Calculated properties

The (101̄) surface of Nb1 O5 P1 (C2) was studied in r²SCAN, where its surface formation energy equals 0.7 J m-2. At1 Cr1 Se1 (Pmmn) was studied in HSE06, where its calculated smallest direct gap equals 0.74 eV. CoIBr (I212121) was studied in r²SCAN+rVV10, where its theoretical density equals 4.62 g cm⁻³, its energy relative to the most stable decomposition products equals 14 meV atom⁻¹ and its cohesive energy per atom equals 3.06 eV atom⁻¹. Co1 Sb2 Ti1 Zn1 (Aem2) was studied in r²SCAN+rVV10, where its magnetic moment per atom equals 0.0 μB/atom. O7 Ti2 Y2 (C2/m) was studied in the RPA on formation and cohesion (on r²SCAN's orbitals), where its cohesive energy in the random-phase approximation equals 6.71 eV atom⁻¹. La2 Mg1 Sn1 Te6 (P2₁/m) was studied in r²SCAN+rVV10, where its volume per atom equals 31 A^3/atom. Ge1 Sc2 Se5 (R3̄m) was studied in r²SCAN+rVV10, where its theoretical density equals 4.53 g cm⁻³, its energy relative to the most stable decomposition products equals 138 meV atom⁻¹ and its cohesive energy per atom equals 4.46 eV atom⁻¹. Within r²SCAN, Fe2 Ni3 Zn1 (Cmmm) is found to have a modulus of rigidity of 71 GPa and an elastic modulus of 187 GPa.